crystal	space group	functional	ΔHf [eV/atom]	measured
Cu2ZnCl4	Pmn21	r²SCAN	-0.91	-
Ag₂AuCl₅	P1̄	r²SCAN	-0.49	-
YAu₃	Pm3̄m	GGA-PBE	-0.56	-
K₂MgPb	P4/nmm	r²SCAN	-0.20	-
Cs₃Ag₃Bi₂	P3̄m1	r2SCAN+rVV10	-0.17	-
Mn₂O₃(OH)	Pc	r2SCAN+U	-1.73	-
SrCrSi₂O₆	P4/m	r2SCAN+U	-2.95	-
BaTa₂O₆	Cmcm	r²SCAN	-3.26	-
RbBaPS4	Pnma	r2SCAN+rVV10	-1.43	-
SrAgP	P6₃/mmc	HSEsol	-0.84	-
CaBeGe	P4/nmm	GGA-PBE	-0.38	-
NH₄Cl₃	R3m	rev-vdW-DF2	-0.53	-
Ba₃Tl₂Pb₇	C2/m	r²SCAN	-0.47	-
NiO(OH)	Pmn2₁	r²SCAN	-1.07	NiO(OH) (phase not stated): formation enthalpy -391.2 kJ/mol (298 K)
CoWCl₅	C222₁	r2SCAN+U+rVV10	-0.97	-
CsCl-type TlI	Pm-3m	r²SCAN	-0.74	TlI (Cmcm): formation enthalpy -29.6 kcal/mol (single crystal, 298 K)
V₂FeB₇	R3̄m	r²SCAN	-0.49	-
M'-type LuTaO₄	-	r²SCAN	-3.52	-
PrRu₃B₂	P6/mmm	r²SCAN	-0.43	-
LaNiO₃	R3̄c	GGA-PBE	-2.14	-
NaBiSnS₄	P4₁22	r²SCAN	-0.69	-
Sc3Pt3Sn2	P63/mcm	r²SCAN	-0.93	-
Ni₂TaTe₃	P2₁/m	r2SCAN+rVV10	-0.38	-
Li₁₃Cr₅O₁₈	C2	r2SCAN+U+rVV10	-2.14	-